{"compound": "VSF", "space_group": "#2", "method": "r²SCAN+rVV10", "density [g/cm3]": 3.79, "E_coh [eV/atom]": 5.00}
{"compound": "CuZr2N3", "space_group": "#13", "method": "r2SCAN meta-GGA", "density [g/cm3]": 6.15, "decomposition energy ΔEd (compound minus competing phases) [meV atom⁻¹]": 104, "E_coh [eV/atom]": 6.24}
{"compound": "Zn3AuInO5", "space_group": "#156", "method": "r2SCAN meta-GGA", "density [g/cm3]": 7.55, "decomposition energy ΔEd (compound minus competing phases) [meV atom⁻¹]": 6, "E_coh [eV/atom]": 3.90}
{"compound": "CuMoO3", "space_group": "#11", "method": "r2SCAN meta-GGA", "density [g/cm3]": 5.33, "decomposition energy ΔEd (compound minus competing phases) [meV atom⁻¹]": 58, "E_coh [eV/atom]": 5.22, "DOS(EF) [per eV per atom]": 0.08}
{"compound": "La2CuAlO6", "space_group": "#14", "method": "r²SCAN+U", "density [g/cm3]": 6.86, "decomposition energy ΔEd (compound minus competing phases) [meV atom⁻¹]": 24}
{"compound": "GeMo2N4", "space_group": "#39", "method": "r2SCAN meta-GGA", "density [g/cm3]": 6.70, "E_coh [eV/atom]": 5.31, "DOS(EF) [per eV per atom]": 0.02}
{"compound": "Cu3TaSe3S", "space_group": "#160", "method": "r2SCAN meta-GGA", "density [g/cm3]": 5.98, "decomposition energy ΔEd (compound minus competing phases) [meV atom⁻¹]": -1, "E_coh [eV/atom]": 4.40}
{"compound": "NiNb2N4", "space_group": "#71", "method": "r2SCAN meta-GGA", "density [g/cm3]": 4.96, "decomposition energy ΔEd (compound minus competing phases) [meV atom⁻¹]": 282, "E_coh [eV/atom]": 5.78}